* a-In–Ga–Zn–O with cation ratio In:Ga:Zn = 2:2:1, H atom (neighbours Zn at 1.61 Å (which has 3 O), In at 2.11 Å (5 O); nearest O at 2.42 and 2.65 Å) at interstitial H (charge -1; as H on metal; nearest metals Zn at 1.6 Å, In at 2.1 Å, Ga at 2.7 Å, In at 2.8 Å and In at 3.3 Å): HSE06 on r2SCAN geometries (remark: such values missed their lab check, which had only other elements; a learned potential made the glass; usually not the lowest form at this charge; includes a lasting rearrangement of the glass) ²H quadrupole coupling C_Q (eQV_zz/h) 0.060 MHz, asymmetry parameter η of the electric field gradient tensor 0.30
* amorphous phase of ZrO₂, one Ne atom, most stable site in a single supercell, center 2.38 Å from the nearest unperturbed host atom, shortest guest–host distance d(Ne–Zr) = 2.52 Å, static: r2SCAN+rVV10 (remark: a learned potential made the glass) highest harmonic frequency of the guest (host atoms fixed) 250 cm⁻¹, 2nd highest guest harmonic frequency in the frozen-host approximation 200 cm⁻¹, harmonic vibrational frequency of the guest's 3rd highest mode with the glass atoms frozen 160 cm⁻¹
* H interstitial near the nitrided SiO₂/4H-SiC interface on the polar (0001) and (000-1) faces, 3.5 Å into the amorphous SiO2 from interface 1, the Si face, (0001), of 4H-SiC against nitrided SiO2, bonded to 1 C at charge +1, bonded to 1 Si at charge -1, Fermi level at the VBM of 4H-SiC, against H2 molecules: DFT-r2SCAN (remark: one site in one model; its depth differs with its charge; not checked against measurements) E^f (q = +1) -1.78 eV, E^f (q = -1) 3.08 eV
* loss of one H atom from adsorbed CCCHCHO to the Cu(111) surface, leaving CCCHCO* and H*: harmonic transition-state theory on RPBE//rev-vdW-DF2 log10 of the forward rate constant in s⁻¹ at 200 °C 4.1, log10 of the forward rate constant in s⁻¹ at 300 °C 5.7, log10 of the forward rate constant in s⁻¹ at 400 °C 6.9, log10 kb (s⁻¹ per site, unit coverages) at 300 °C 13.1
* TiBr₄(ads) → TiBr₃(ads) + Br(ads) on Si-terminated C54-phase TiSi₂(111): RPBE//rev-vdW-DF2 (remark: the reactant is unbound in this method, so this means little) activation energy (Ea) relative to the adsorbed reactant state 0.14 eV
* non-crystalline In-Ga oxide of metal composition In:Ga = 3:1, O atom (bonded to 3 In; to 4 In without the defect; 3.77 Å from the defect) at interstitial H (charge -1; as a hydroxyl; nearest metals In at 2.6 Å, In at 2.6 Å, In at 2.6 Å, In at 2.8 Å and In at 3.1 Å): DFT-r2SCAN (remark: not checked against measurements; a learned potential made the glass; it may ionize in a larger cell; metals trap two of the electrons, and in HSE06 such forms are almost never as stable as charge +1; includes a lasting rearrangement of the glass; without the cell's charged background, about 0.2 eV higher per unit of positive charge; with the core hole its sign may differ) initial-state oxygen 1s core-electron binding energy minus its mean value in the film without defects -0.01 eV, initial-state oxygen 1s core-electron binding energy minus that of the same atom without the defect -0.42 eV
* N-doped monoclinic HfO₂ (P21/c) with N on 3.12% of anion sites and charge-compensating vacancies on 1.56% of O sites, in-plane lattice fixed to that of the (001)-oriented polar phase under +2% biaxial strain, own lowest-energy orientation, Hf₃₂O₆₁N₂ supercell: HSE06 on r2SCAN+rVV10 geometries (remark: not checked against measurements) calculated band gap (counting any defect levels) 5.0 eV
* hydrogen-passivated Si₀.₅Ge₀.₅(100)-2×1 surface (one H on each dimer atom), F atom (bonded to Si of the surface; one of 2 alike) of reacted SF6 (split into F4S (with no bond to the surface) and 2 × F (on Si)), 0.82 nm⁻² coverage: PBEsol ΔSCF on r2SCAN+rVV10 geometries (remark: its lab check passed, but had no case like this; one random arrangement of the alloy; other products may be lower) EB(F 1s) (adsorbate-free surface E_vac = 0, calibrated to one experimental line) 690.49 eV
* gas-phase ion-pair dissociation e⁻ + HfCl₃(NCO) → HfCl₂(NCO)⁺ + Cl⁻ + e⁻: PBE0-D3(BJ)//ωB97X-D3(BJ) (remark: not checked against measurements) thermodynamic energy threshold E_thr at 0 K 9.24 eV
* electron-impact dissociative attachment of SiFI₃ gas forming SiI₃ and F⁻: CCSD(T)//ωB97X-D3(BJ) (remark: not checked against measurements) thermodynamic energy threshold E_thr at 0 K 2.82 eV
* amorphous Si3N4 with 4.3 NH2 and 4.3 NH per nm², reaction C2H2N3* + H2 → triazole + H* at a full inhibitor layer of 1,2,4-triazole (bound by triazole + NH2* → C2H2N3* + NH3; 3.4 per nm²), 1.16 nm² cell, gas at 10 Pa: transition-state theory on HSE06-D3(BJ)//r2SCAN+rVV10 (remark: r2SCAN+rVV10 missed its lab check on layers' densities and losses; its edge-sharing tetrahedra may be unusually reactive; one patch of a glass that a learned potential made; the loss may only thin the layer; the slab has a lower form) log₁₀ of the net reaction rate per surface site (s⁻¹) at 150 °C, side reactions ignored -31.8, log₁₀ of the net reaction rate per surface site (s⁻¹) at 250 °C, side reactions ignored -24.9, log₁₀ of the net reaction rate per surface site (s⁻¹) at 350 °C, side reactions ignored -20.2, log₁₀ of the net reaction rate per surface site (s⁻¹) at 450 °C, side reactions ignored -16.7
* the reaction CH2CO* → CHCO* + H* on Ir(111): harmonic transition-state theory on optB88-vdW//rev-vdW-DF2 (remark: the same calculation in rev-vdW-DF2 missed its lab check on barriers) log10 of the forward rate constant in s⁻¹ at 200 °C 10.3, log10 of the forward rate constant in s⁻¹ at 300 °C 10.9, log10 of the forward rate constant in s⁻¹ at 400 °C 11.4, log10 kb (s⁻¹ per site, unit coverages) at 300 °C 7.2, log10 of the reactive sticking coefficient at 300 °C 0.0